crystal, system, method, remark, result
gaseous MoBr3, name: molybdenum tribromide, ωB97M-V//ωB97X-D3(BJ), -, Mo 4d share of the orbital emptied by vertical ionization 66 %; Br 4p share of the orbital emptied by vertical ionization 32 %; root-mean-square radius of the orbital emptied by vertical ionization 1.7 Å
gaseous MoCl2(OH), name: dichloro(hydroxo)molybdenum, ωB97M-V//ωB97X-D3(BJ), -, Mo 4d share of the orbital emptied by vertical ionization 69 %; Cl 3p share of the orbital emptied by vertical ionization 28 %; root-mean-square radius of the orbital emptied by vertical ionization 1.6 Å
gaseous MoCp(allyl)(CO)2, name: (allyl)dicarbonyl(cyclopentadienyl)molybdenum, ωB97M-V//ωB97X-D3(BJ), -, Mo 4d share of the orbital emptied by vertical ionization 64 %; C 2p share of the orbital emptied by vertical ionization 16 %; O 2p share of the orbital emptied by vertical ionization 14 %; root-mean-square radius of the orbital emptied by vertical ionization 1.8 Å
gaseous MoEtCl, name: chloro(ethyl)molybdenum, ωB97M-V//ωB97X-D3(BJ), -, Mo 4d share of the orbital emptied by vertical ionization 57 %; Mo 5s share of the orbital emptied by vertical ionization 28 %; Cl 3p share of the orbital emptied by vertical ionization 7 %; C 2p share of the orbital emptied by vertical ionization 4 %; root-mean-square radius of the orbital emptied by vertical ionization 1.6 Å
gaseous Mo(C2H4), name: (ethylene)molybdenum, ωB97M-V//ωB97X-D3(BJ), -, Mo 4d share of the orbital emptied by vertical ionization 61 %; Mo 5s share of the orbital emptied by vertical ionization 31 %; C 2p share of the orbital emptied by vertical ionization 6 %; root-mean-square radius of the orbital emptied by vertical ionization 1.6 Å
gaseous Mo(allyl)(CO), name: (allyl)(carbonyl)molybdenum, ωB97M-V//ωB97X-D3(BJ), a ground state's spin is unsure, Mo 4d share of the orbital emptied by vertical ionization 72 %; O 2p share of the orbital emptied by vertical ionization 14 %; C 2p share of the orbital emptied by vertical ionization 11 %; root-mean-square radius of the orbital emptied by vertical ionization 1.6 Å
gaseous MoMeCl2, name: dichloro(methyl)molybdenum, ωB97M-V//ωB97X-D3(BJ), -, Mo 4d share of the orbital emptied by vertical ionization 70 %; Cl 3p share of the orbital emptied by vertical ionization 27 %; root-mean-square radius of the orbital emptied by vertical ionization 1.6 Å
gaseous Mo(MeCp)(CO)2, name: dicarbonyl(methylcyclopentadienyl)molybdenum, ωB97M-V//ωB97X-D3(BJ), spin-contaminated, Mo 4d share of the orbital emptied by vertical ionization 71 %; C 2p share of the orbital emptied by vertical ionization 18 %; O 2p share of the orbital emptied by vertical ionization 7 %; root-mean-square radius of the orbital emptied by vertical ionization 1.7 Å
gaseous Mo(Me-amd)2, "name: bis(N,N'-dimethylacetamidinato)molybdenum", ωB97M-V//ωB97X-D3(BJ), -, Mo 4d share of the orbital emptied by vertical ionization 59 %; N 2p share of the orbital emptied by vertical ionization 36 %; root-mean-square radius of the orbital emptied by vertical ionization 1.9 Å
gaseous MoCp(allyl), name: (allyl)(cyclopentadienyl)molybdenum, ωB97M-V//ωB97X-D3(BJ), a ground state's spin is unsure, Mo 4d share of the orbital emptied by vertical ionization 70 %; C 2p share of the orbital emptied by vertical ionization 27 %; root-mean-square radius of the orbital emptied by vertical ionization 1.6 Å
gaseous Mo(cod)(CO)2, "name: dicarbonyl(1,5-cyclooctadiene)molybdenum", ωB97M-V//ωB97X-D3(BJ), -, Mo 4d share of the orbital emptied by vertical ionization 73 %; C 2p share of the orbital emptied by vertical ionization 12 %; O 2p share of the orbital emptied by vertical ionization 10 %; root-mean-square radius of the orbital emptied by vertical ionization 1.6 Å
gaseous MoCp2, name: bis(cyclopentadienyl)molybdenum, ωB97M-V//ωB97X-D3(BJ), -, Mo 4d share of the orbital emptied by vertical ionization 81 %; C 2p share of the orbital emptied by vertical ionization 18 %; root-mean-square radius of the orbital emptied by vertical ionization 1.6 Å
gaseous MoFCl, name: chlorofluoromolybdenum, ωB97M-V//ωB97X-D3(BJ), -, Mo 4d share of the orbital emptied by vertical ionization 48 %; Mo 5s share of the orbital emptied by vertical ionization 36 %; Cl 3p share of the orbital emptied by vertical ionization 6 %; F 2p share of the orbital emptied by vertical ionization 5 %; share of the orbital emptied by vertical ionization that lies outside the free atoms' occupied shells 6 %; root-mean-square radius of the orbital emptied by vertical ionization 1.6 Å
gaseous MoCpCl(CO), name: carbonylchloro(cyclopentadienyl)molybdenum, ωB97M-V//ωB97X-D3(BJ), -, Mo 4d share of the orbital emptied by vertical ionization 58 %; C 2p share of the orbital emptied by vertical ionization 16 %; Cl 3p share of the orbital emptied by vertical ionization 12 %; O 2p share of the orbital emptied by vertical ionization 6 %; root-mean-square radius of the orbital emptied by vertical ionization 1.8 Å
gaseous MoCl2(PMe3)2, name: dichlorobis(trimethylphosphine)molybdenum, ωB97M-V//ωB97X-D3(BJ), a ground state's spin is unsure, Mo 4d share of the orbital emptied by vertical ionization 75 %; Cl 3p share of the orbital emptied by vertical ionization 23 %; root-mean-square radius of the orbital emptied by vertical ionization 1.6 Å
gaseous MoCl5(SMe2), name: pentachloro(dimethyl sulfide)molybdenum, ωB97M-V//ωB97X-D3(BJ), -, Mo 4d share of the orbital emptied by vertical ionization 60 %; Cl 3p share of the orbital emptied by vertical ionization 37 %; root-mean-square radius of the orbital emptied by vertical ionization 1.7 Å